| Compound | Case | Functional | Remark | Result |
|---|---|---|---|---|
| two-atom system of uncharged Cd and Te in free space | lowest electronic state found, head-on collision, by centre-of-mass energy | scalar-relativistic ωB97M-V | not checked against measurements | classical turning point at 1000 eV 0.728 Å; classical turning point at 3000 eV 0.526 Å |
| an isolated pair of neutral Ca and Pb atoms | lowest electronic state found, head-on collision, by centre-of-mass energy | scalar-relativistic r²SCAN | not checked against measurements | classical turning point at 300 eV 0.894 Å; classical turning point at 1000 eV 0.646 Å; classical turning point at 3000 eV 0.4541 Å |
| two-atom system of uncharged Ag and Au in free space | lowest electronic state found, head-on collision, by centre-of-mass energy | scalar-relativistic LDA | not checked against measurements | classical turning point at 1 eV 1.944 Å; classical turning point at 3 eV 1.869 Å; classical turning point at 10 eV 1.712 Å; classical turning point at 30 eV 1.507 Å; classical turning point at 100 eV 1.243 Å; classical turning point at 300 eV 0.993 Å |
| two-atom system of uncharged Mn and Pt in free space | lowest electronic state found, head-on collision, by centre-of-mass energy | scalar-relativistic r²SCAN | not checked against measurements | classical turning point at 300 eV 0.859 Å; classical turning point at 1000 eV 0.646 Å; classical turning point at 3000 eV 0.4674 Å |
| two-atom system of uncharged Se and Kr in free space | lowest electronic state found, head-on collision, by centre-of-mass energy | scalar-relativistic CCSD(T) | not checked against measurements | classical turning point at 1 eV 2.509 Å; classical turning point at 3 eV 2.000 Å; classical turning point at 10 eV 1.686 Å; classical turning point at 30 eV 1.416 Å; classical turning point at 100 eV 1.115 Å; classical turning point at 300 eV 0.847 Å |
| two-atom system of uncharged V and Ga in free space | lowest electronic state found, head-on collision, by centre-of-mass energy | scalar-relativistic ωB97M-V | not checked against measurements | classical turning point at 1000 eV 0.528 Å; classical turning point at 3000 eV 0.3696 Å |
| two-atom system of uncharged Sn and Bi in free space | lowest electronic state found, head-on collision, by centre-of-mass energy | scalar-relativistic CCSD(T) | not checked against measurements | classical turning point at 300 eV 1.046 Å |
| two-atom system of uncharged Ga and Mo in free space | lowest electronic state found, head-on collision, by centre-of-mass energy | scalar-relativistic PBE0 | not checked against measurements | classical turning point at 1 eV 1.992 Å; classical turning point at 3 eV 1.842 Å; classical turning point at 10 eV 1.605 Å; classical turning point at 30 eV 1.362 Å; classical turning point at 100 eV 1.081 Å; classical turning point at 300 eV 0.836 Å |
| two-atom system of uncharged H and Mn in free space | lowest electronic state found, head-on collision, by centre-of-mass energy | scalar-relativistic CCSD(T) | not checked against measurements | classical turning point at 10 eV 0.840 Å; classical turning point at 30 eV 0.632 Å; classical turning point at 100 eV 0.432 Å; classical turning point at 300 eV 0.2828 Å; classical turning point at 1000 eV 0.1503 Å; classical turning point at 3000 eV 0.0733 Å |
| an isolated pair of neutral O and Ar atoms | lowest electronic state found, head-on collision, by centre-of-mass energy | scalar-relativistic CCSD(T) | not checked against measurements | classical turning point at 1 eV 2.022 Å; classical turning point at 3 eV 1.430 Å; classical turning point at 10 eV 1.157 Å; classical turning point at 30 eV 0.958 Å; classical turning point at 100 eV 0.748 Å; classical turning point at 300 eV 0.555 Å |
| two-atom system of uncharged N and I in free space | lowest electronic state found, head-on collision, by centre-of-mass energy | scalar-relativistic ωB97M-V | not checked against measurements | classical turning point at 1000 eV 0.4583 Å; classical turning point at 3000 eV 0.2922 Å |
| two-atom system of uncharged O and Ca in free space | lowest electronic state found, head-on collision, by centre-of-mass energy | scalar-relativistic ωB97M-V | not checked against measurements | classical turning point at 1 eV 1.342 Å; classical turning point at 3 eV 1.282 Å; classical turning point at 10 eV 1.142 Å; classical turning point at 30 eV 0.955 Å; classical turning point at 100 eV 0.745 Å; classical turning point at 300 eV 0.561 Å |
| two-atom system of uncharged Fe and Ba in free space | lowest electronic state found, head-on collision, by centre-of-mass energy | scalar-relativistic ωB97M-V | not checked against measurements | classical turning point at 1000 eV 0.624 Å; classical turning point at 3000 eV 0.4489 Å |
| two-atom system of uncharged Rb and Sr in free space | lowest electronic state found, head-on collision, by centre-of-mass energy | scalar-relativistic CCSD(T) | not checked against measurements | classical turning point at 1 eV 3.105 Å; classical turning point at 3 eV 2.506 Å; classical turning point at 10 eV 1.966 Å; classical turning point at 30 eV 1.580 Å; classical turning point at 100 eV 1.207 Å; classical turning point at 300 eV 0.901 Å |
| two-atom system of uncharged Mo and Cd in free space | lowest electronic state found, head-on collision, by centre-of-mass energy | scalar-relativistic PBE0 | not checked against measurements | classical turning point at 1000 eV 0.696 Å; classical turning point at 3000 eV 0.4946 Å |
| two-atom system of uncharged Cl and Xe in free space | lowest electronic state found, head-on collision, by centre-of-mass energy | scalar-relativistic r²SCAN | not checked against measurements | classical turning point at 1000 eV 0.594 Å; classical turning point at 3000 eV 0.3995 Å |
| two-atom system of uncharged Y and Zr in free space | lowest electronic state found, head-on collision, by centre-of-mass energy | scalar-relativistic r²SCAN | not checked against measurements; r2SCAN's free Zr atom has a configuration that isn't the lowest in CCSD(T) | classical turning point at 1 eV 1.943 Å; classical turning point at 3 eV 1.841 Å; classical turning point at 10 eV 1.659 Å; classical turning point at 30 eV 1.438 Å; classical turning point at 100 eV 1.162 Å |
| two-atom system of uncharged Si and Cl in free space | lowest electronic state found, head-on collision, by centre-of-mass energy | scalar-relativistic ωB97M-V | not checked against measurements | classical turning point at 1 eV 1.543 Å; classical turning point at 3 eV 1.488 Å; classical turning point at 10 eV 1.363 Å; classical turning point at 30 eV 1.180 Å; classical turning point at 100 eV 0.904 Å; classical turning point at 300 eV 0.636 Å |
| two-atom system of uncharged As and W in free space | lowest electronic state found, head-on collision, by centre-of-mass energy | scalar-relativistic Hartree-Fock | not checked against measurements | classical turning point at 1000 eV 0.669 Å; classical turning point at 3000 eV 0.4945 Å |
| two-atom system of uncharged Li and Kr in free space | lowest electronic state found, head-on collision, by centre-of-mass energy | scalar-relativistic r²SCAN | not checked against measurements | classical turning point at 1 eV 1.961 Å; classical turning point at 3 eV 1.663 Å; classical turning point at 10 eV 1.344 Å; classical turning point at 30 eV 1.039 Å; classical turning point at 100 eV 0.710 Å; classical turning point at 300 eV 0.4883 Å |
| two-atom system of uncharged N and Cr in free space | lowest electronic state found, head-on collision, by centre-of-mass energy | scalar-relativistic PBE0 | not checked against measurements | classical turning point at 1 eV 1.211 Å; classical turning point at 3 eV 1.162 Å; classical turning point at 10 eV 1.052 Å; classical turning point at 30 eV 0.900 Å; classical turning point at 100 eV 0.713 Å; classical turning point at 300 eV 0.540 Å |
| two-atom system of uncharged Al and Xe in free space | lowest electronic state found, head-on collision, by centre-of-mass energy | scalar-relativistic MP2 | not checked against measurements | classical turning point at 1 eV 2.496 Å; classical turning point at 3 eV 2.148 Å; classical turning point at 10 eV 1.778 Å; classical turning point at 30 eV 1.450 Å; classical turning point at 100 eV 1.083 Å; classical turning point at 300 eV 0.804 Å |
| two-atom system of uncharged Ga and Sn in free space | lowest electronic state found, head-on collision, by centre-of-mass energy | scalar-relativistic Hartree-Fock | not checked against measurements | classical turning point at 1000 eV 0.639 Å; classical turning point at 3000 eV 0.4593 Å |
| two-atom system of uncharged Na and Cr in free space | lowest electronic state found, head-on collision, by centre-of-mass energy | scalar-relativistic PBE0 | not checked against measurements | classical turning point at 1000 eV 0.4121 Å; classical turning point at 3000 eV 0.2615 Å |